{"compound": "C", "space_group": "Fd-3m", "system": "+4.5% shear strain between [110] and [001]", "method": "TASK", "theoretical band gap [eV]": 4.12, "experiment": "unstrained C (diamond, Fd-3m): band gap = 5.5 eV (298 K)"}
{"compound": "Al2CaC2", "space_group": "P-3m1, No. 164", "method": "LAK", "theoretical band gap [eV]": 1.32}
{"compound": "In5PAs4", "space_group": "I-4m2, No. 119", "method": "HSEsol", "theoretical band gap [eV]": 0.41}
{"compound": "Be3Zn5S8", "space_group": "P3m1", "method": "LDA", "theoretical band gap [eV]": 2.55}
{"compound": "GaSc7N8", "space_group": "Cmmm, No. 65", "system": "cell parameters taken from Sc7InN8", "method": "HSE06", "theoretical band gap [eV]": 1.38}
{"compound": "RhNaCs2I4Br2", "space_group": "C2/m, No. 12", "system": "cell parameters taken from Rb2NaRhI4Br2", "method": "r²SCAN", "theoretical band gap [eV]": 1.56}
{"compound": "Ga7P3As3Sb", "space_group": "R3m, No. 160", "method": "HISS+SOC", "theoretical band gap [eV]": 0.65}
{"compound": "Na3AuSe2", "space_group": "R-3c", "method": "GW (G₀W₀@HSE06)", "theoretical band gap [eV]": 3.85}
{"compound": "NaSi", "space_group": "P3m1, No. 156", "method": "HLE17", "theoretical band gap [eV]": 0.00}
{"compound": "Ba3MgO4", "space_group": "R-3c", "method": "HSE06", "theoretical band gap [eV]": 3.41}
{"compound": "Sn3HfO8", "space_group": "P-4m2, No. 115", "method": "DD-r²SCANH", "theoretical band gap [eV]": 5.25}
{"compound": "ilmenite-type NaNbO3", "space_group": "R-3", "method": "PBE0", "theoretical band gap [eV]": 6.43, "experiment": "NaNbO3 (Pbcm): band gap = 3.4 eV (approximate typical value)"}
{"compound": "PdNa2ClBr3", "space_group": "Amm2, No. 38", "method": "evGW@r²SCAN", "theoretical band gap [eV]": 3.86}
{"compound": "MgGaAl", "space_group": "Imma", "method": "r²SCAN", "theoretical band gap [eV]": 0.00}
{"compound": "Be3CdSe3Te", "space_group": "R3m, No. 160", "method": "HSE06", "theoretical band gap [eV]": 2.53}
{"compound": "ZrHfCa2P4", "space_group": "P2/m, No. 10", "system": "cell parameters taken from Sr2HfZrP4", "method": "PBEsol+SOC", "theoretical band gap [eV]": 0.00}